Simulation summary

Crystal  Space group  Method  Result
RbPTeSe₃  C2/m, monoclinic  r2SCAN+rVV10  mean Bader basin volume (Rb) 27.3 Å³; mean Bader basin volume (P) 14.6 Å³; mean Bader basin volume (Te) 36.1 Å³; mean Bader basin volume (Se) 32.3 Å³
TlFe(SO₄)₂  R3̄, rhombohedral  r2SCAN+U  mean Bader basin volume (Tl) 30.8 Å³; mean Bader basin volume (Fe) 7.5 Å³; mean Bader basin volume (S) 3.5 Å³; mean Bader basin volume (O) 15.1 Å³
La₃In₄Ga₂  C2/m, monoclinic  r²SCAN  mean Bader basin volume (La) 25.7 Å³; mean Bader basin volume (In) 30.5 Å³; mean Bader basin volume (Ga) 25.9 Å³
Y3IrSi3  C2/m  r²SCAN  mean Bader basin volume (Y) 16.1 Å³; mean Bader basin volume (Ir) 24.5 Å³; mean Bader basin volume (Si) 22.9 Å³
Sr₂Au₄In₃Sn  P4̄m2, tetragonal  r²SCAN  mean Bader basin volume (Sr) 20.7 Å³; mean Bader basin volume (Au) 29.4 Å³; mean Bader basin volume (In) 22.3 Å³; mean Bader basin volume (Sn) 25.4 Å³
BaSrPbCl₆  P3̄1c, trigonal  r2SCAN+rVV10  mean Bader basin volume (Ba) 28.4 Å³; mean Bader basin volume (Sr) 18.8 Å³; mean Bader basin volume (Pb) 24.2 Å³; mean Bader basin volume (Cl) 37.8 Å³
Na2AcIrO6  P21/c  r²SCAN  mean Bader basin volume (Na) 8.4 Å³; mean Bader basin volume (Ac) 22.3 Å³; mean Bader basin volume (Ir) 10.1 Å³; mean Bader basin volume (O) 14.9 Å³
Ca2PuTe3  Immm  r2SCAN+rVV10  mean Bader basin volume (Ca) 14.8 Å³; mean Bader basin volume (Pu) 24.5 Å³; mean Bader basin volume (Te) 46.1 Å³
Nb₈Pd  I4/mmm, tetragonal  r²SCAN  mean Bader basin volume (Nb) 17.3 Å³; mean Bader basin volume (Pd) 20.4 Å³
Y₄N₃S  R3̄m, rhombohedral  r²SCAN  mean Bader basin volume (Y) 13.6 Å³; mean Bader basin volume (N) 16.7 Å³; mean Bader basin volume (S) 24.5 Å³
Sr₂InSn₂  C2/m, monoclinic  r²SCAN  mean Bader basin volume (Sr) 22.3 Å³; mean Bader basin volume (In) 31.3 Å³; mean Bader basin volume (Sn) 43.0 Å³
BaGd2ZnO5  Pnma  r²SCAN  mean Bader basin volume (Ba) 23.3 Å³; mean Bader basin volume (Gd) 14.0 Å³; mean Bader basin volume (Zn) 9.6 Å³; mean Bader basin volume (O) 13.5 Å³
Ba₂YPd₃Sb₄  P4̄m2, tetragonal  r2SCAN+rVV10  mean Bader basin volume (Ba) 26.8 Å³; mean Bader basin volume (Y) 17.2 Å³; mean Bader basin volume (Pd) 23.8 Å³; mean Bader basin volume (Sb) 30.1 Å³
Y2Pt3AgGe4  P-4m2  r²SCAN  mean Bader basin volume (Y) 16.0 Å³; mean Bader basin volume (Pt) 23.9 Å³; mean Bader basin volume (Ag) 18.4 Å³; mean Bader basin volume (Ge) 16.3 Å³
K₂C₅O₉N₈  P1̄, triclinic  r²SCAN  mean Bader basin volume (K) 21.5 Å³; mean Bader basin volume (C) 7.0 Å³; mean Bader basin volume (O) 15.2 Å³; mean Bader basin volume (N) 11.1 Å³
stannous telluride  P6₃/mmc, hexagonal  r2SCAN+rVV10  mean Bader basin volume (Sn) 26.0 Å³; mean Bader basin volume (Te) 38.4 Å³